Simulation summary

| formula | system | theory | shortest bond from adsorbate N to surface Rh [Å] | largest change in C-N bond length on adsorption [Å] | largest change in C-H bond length on adsorption [Å] |
|---|---|---|---|---|---|
| HNEtMe adsorbed on bare Rh(111) | coverage 1.01 per nm², intact | r2SCAN+rVV10 | 2.16 | 0.033 | 0.010 |